First-principles data

Within RPBE ΔSCF on r2SCAN+rVV10 geometries, an F atom (bonded to 3 Pd of the surface; one of 2 alike) of reacted XeF2 (split into Xe (on Pd) and 2 × F (on Pd)) on clean (111) surface of palladium (adsorbed at an areal density of 0.95/nm²) (remark: its lab check passed, but had no case like this; other products may be lower) is found to have a core-level F 1s binding energy (from the Fermi level, calibrated to one measured line) of 682.08 eV.

An F atom (bonded to C; one of 6 alike) of intact adsorbed hexafluoroacetylacetone (enol) on F/a-Al2O3 at 7.2 F atoms nm⁻² (adsorbed at an areal density of 0.90/nm²) was studied in PBEsol ΔSCF on r2SCAN+rVV10 geometries (remark: its lab check passed, but had no case like this; one small patch, and a learned potential made the glass; the surface is metastable, as it has a lower form), where its core-level F 1s binding energy (from the vacuum level of the adsorbate-free surface, calibrated to one measured line) equals 694.59 eV.

Within r2SCAN ΔSCF on r2SCAN+rVV10 geometries, a surface F atom (bonded to Hf, and to Al of the adsorbate; 0.1 Å above the adsorbate-free surface's top heavy atom) beside intact adsorbed AlCl3 on fluorinated (-111) surface of monoclinic HfO2 with 18.3 F atoms per nm² (adsorbed at an areal density of 0.76/nm²) (remark: its lab check passed, but had no case like this; the surface is metastable, as it has a lower form; a bond of the surface opens) is found to have a core-level F 1s binding energy (from the vacuum level of the adsorbate-free surface, calibrated to one measured line) of 693.57 eV.

Within RPBE ΔSCF on r2SCAN+rVV10 geometries, an F atom (bonded to C; one of 3 alike) of intact adsorbed CF3 on Ru(0001) with one fcc-bound H atom per top-layer Ru atom (adsorbed at an areal density of 0.99/nm²) (remark: its lab check passed, but had no case like this; at best metastable, as a reacted form is lower) is found to have a core-level F 1s binding energy (from the Fermi level, calibrated to one measured line) of 685.95 eV.

Within PBEsol ΔSCF on r2SCAN+rVV10 geometries, an F atom (in F5Mo; bonded to Mo) of the adsorbed product of the step MoF6 → MoF5* + F* on clean (111) surface of copper (adsorbed at an areal density of 1.14/nm²) (remark: its lab check passed, but had no case like this; may be in another magnetic state; the product may have lower forms) is found to have a core-level F 1s binding energy (from the Fermi level, calibrated to one measured line) of 683.50 eV.

Within HSE06 ΔSCF on r2SCAN+rVV10 geometries, a surface F atom (bonded to Al, and to Si of the adsorbate; 0.1 Å below the adsorbate-free surface's top heavy atom) beside intact adsorbed SiCl4 on AlN(0001), with three F for every four top Al atoms (coverage 1.00 per nm²) (remark: its lab check passed, but had no case like this; the slab has an unscreened polarization field; the slab's own field lowers the top's lines by roughly 0.55 eV against the substrate's; at best metastable, as a reacted form is lower; a bond of the surface opens) is found to have a core-level F 1s binding energy (from the vacuum level of the adsorbate-free surface, calibrated to one measured line) of 694.62 eV.

Within r2SCAN ΔSCF on r2SCAN+rVV10 geometries, an F atom (bonded to Si; one of 4 alike) of intact adsorbed SiF4 on (0001) face of wurtzite-structure ZnO after hydroxylation, carrying 5.6 OH bridges per nm² (adsorbed at an areal density of 0.92/nm²) (remark: its lab check passed, but had no case like this; the slab has an unscreened polarization field; the slab's own field lowers the top's lines by roughly 0.2 eV against the substrate's; a bond of the surface opens) is found to have a core-level F 1s binding energy (from the vacuum level of the adsorbate-free surface, calibrated to one measured line) of 690.01 eV.

Within PBEsol ΔSCF on HSE06 geometries, an added F atom (bonded to 2 Si at 1.68 to 1.77 Å with an angle of 167°; 0.3 Å into the amorphous SiO2 from the interface) at a regular Si-Si bond with added F (charge +1; 0.2 Å into the amorphous SiO2 from the interface) in a stack of SiO2/Si(001) interface (remark: atoms' shifts narrowly missed their lab check; one small model of the interface) is found to have a core-level F 1s binding energy (from the valence band maximum of Si, calibrated to one measured line) of 688.90 eV.